First-principles data

formula & symmetry & system & theory & remark & surface energy [J/m²] \\
\hline
VTiHfN3 & #156 & (11-20) surface, 6.1 Å thick layer & DFT-PBE & doubtful & 2.3 \\
Pd2GeSi & #31 & (100) surface, 5.2 Å thick layer & DFT-PBEsol & - & 1.4 \\
SnSrP & #129 & (100) surface, 6.5 Å thick layer & revPBE & doubtful: it includes the strain energy of another functional's geometry & 0.6 \\
Sn2Ni3Ag2 & #8 & (010) surface, 4.0 Å thick layer & DFT-r2SCAN & - & 1.1 \\
wurtzite aluminum arsenide & #186 & (10-10) surface, 13.9 Å thick layer & PET-OMat-S (machine-learned potential) & - & 0.6 \\
NiBe3 & #139 & (100) surface, 7.8 Å thick layer & DFT-PBEsol & - & 2.5 \\
CoNiO2 & #166 & (11-20) surface, 7.0 Å thick layer & DFT-PBEsol & - & 1.5 \\
AgAl6 & C2/m & (100) surface, 8.7 Å film & DFT-PBE & doubtful: it includes the strain energy of another functional's geometry & 1.0 \\
AuCu3-type YIn3 & Pm-3m & (111) surface, 10.5 Å film & PET-OMAD-S (machine-learned potential) & - & 0.8 \\
IrHfSi2 & #31 & (100) surface, 6.1 Å thick layer & DFT-PBE & - & 1.5 \\
sodium yttrium sulfide & #166 & (11-20) surface, 6.0 Å thick layer & DFT-PBE & - & 0.9 \\
GaInLi3 & #160 & (11-20) surface, 6.8 Å thick layer & DFT-PBEsol & - & 0.8 \\